Computed values

Crystal & Space group & System & Theory & Remark & Result \\
\hline
(110) SnAgPd$_{2}$ surface & Fm-3m, No. 225 & 9.0 Å thick film & rev-vdW-DF2 & - & near-Fermi-level density of states (DOS, window half-width ≈ 0.2 eV) 0.452 states/eV per atom \\
(10-10) Co$_{5}$Fe surface & P-3m1, No. 164 & 6.8 Å thick film & HSE12s & doubtful: the cells may differ in a second way, such as a distortion that only some of them made, so their differences needn't come from the stated change & near-Fermi-level density of states (DOS, window half-width ≈ 0.2 eV) 0.259 states/eV per atom; degree of spin polarisation around E$_{F}$ -17.00 %; largest atomic spin magnetic moment 3.373 μB \\
SnNi$_{2}$LaP & - & (100)-oriented slab, approximately 11 Å thick, indexed in the unit cell of the ordered structure & HSE & - & near-Fermi-level density of states (DOS, window half-width ≈ 0.2 eV) 0.433 states/eV per atom \\
(10-10) Al$_{3}$PdCa$_{3}$Ge$_{2}$ surface & P-62m, No. 189 & 18.0 Å thick film & TASK & - & near-Fermi-level density of states (DOS, window half-width ≈ 0.2 eV) 0.451 states/eV per atom \\